- NbNiSi (space group No. 62): GGA-PBE enthalpy of formation -0.7 eV per atom
- Cs2TlLuF6 (space group Fm-3m): r2SCAN+rVV10 theoretical density 5.86 g cm⁻³, cohesion energy 4.71 eV per atom
- Fe6AuGa (space group R-3m): r²SCAN enthalpy of formation 0.0 eV per atom
- FeSbO4 (space group Pnc2): a study of an altermagnet's splitting in HSE06 (with r2SCAN+U's k-mesh correction) (remark: from a coarse k-mesh) average altermagnetic spin splitting (HSE06) 0.040 eV
- FeF4 (iron(IV) fluoride) (space group No. 2): GGA-PBE theoretical density 3.06 g cm⁻³, E_compound − E_competing phases 20 meV atom⁻¹, cohesion energy 3.82 eV per atom
- CoFeO(PO4) (space group No. 15): r2SCAN+U magnetic moment 0.0 μB per atom
- TaNiB (space group Cmcm): r2SCAN+rVV10 theoretical density 12.71 g cm⁻³, cohesion energy 7.17 eV per atom, D(EF) 0.33 per eV per atom
- V5Si3O (space group No. 193): GGA-PBE cell volume per atom 12 Å³/atom
- TlSbTe2 (space group P-1): r2SCAN+rVV10 enthalpy of formation -0.2 eV per atom
- NiHfS2 (space group Pnma): r²SCAN theoretical density 7.45 g cm⁻³, E_compound − E_competing phases 43 meV atom⁻¹, cohesion energy 5.54 eV per atom
- Rb2Pb3O7 (space group No. 10): r2SCAN+rVV10 cell volume per atom 18 Å³/atom
- BaMn(TeO3)2 (space group No. 148): r2SCAN+U theoretical density 5.32 g cm⁻³, E_compound − E_competing phases 253 meV atom⁻¹
- MgCrAs (space group No. 129): r2SCAN linear response θCW (linear response) -1493 K
- FeIr2 (space group No. 71): r²SCAN maximum magnetic moment on an individual atom 3.00 Bohr magnetons, μ0M 0.74 T, absolute spin polarisation at the Fermi level 15 %, energetic preference for ferromagnetism over the lowest-lying alternative ordering 45 meV per magnetic atom
- K2AgCrCl6 (space group No. 164): r2SCAN+U magnetic moment 0.0 μB per atom
- SrLa2Fe2O7 (space group No. 136): r2SCAN+U magnetic moment 0.0 μB per atom